With r²SCAN, we obtain for a Ga atom (bonded to 4 O at 1.82 to 1.88 Å) (the higher in coupling of 2 such) in InGaZnO4 in a low-density amorphous state at 5.24 g/cm³ (quenched sample no. 3, free of defects) (remark: such values missed their lab check; a learned potential made the glass) a NQCC C_Q for Ga-71 of 15.6 MHz and a quadrupolar asymmetry of 0.57.